We ran HSE06 on r²SCAN geometries on an O atom (bonded to 1 Ga and 3 Zn; 3.31 Å from the defect) at interstitial H (charge -1; as a hydroxyl; nearest metals Ga at 2.5 Å, Ga at 2.5 Å, Ga at 2.6 Å, Ga at 3.0 Å and Ga at 3.1 Å) in amorphous Ga-Zn-O with Ga:Zn = 2:1 (remark: such values missed their lab check; a learned potential made the glass; metals trap two of the electrons; includes a lasting rearrangement of the glass) and found that its quadrupole coupling C_Q of ¹⁷O is 2.98 MHz.
We ran r²SCAN on an O atom (bonded to 3 In and 1 Ga; 3.73 Å from the defect) at an O vacancy (charge +2; the missing O was bonded to 2 In and 2 Ga; nearest metals In at 2.0 Å, Ga at 2.3 Å, Ga at 2.4 Å, In at 2.5 Å and In at 3.5 Å) in amorphous In-Ga oxide (In:Ga = 1:2) (remark: such values missed their lab check; a learned potential made the glass; the sign means little, as η is near 1) and found that its quadrupole coupling C_Q of ¹⁷O is -2.04 MHz and its field-gradient asymmetry η is 0.99.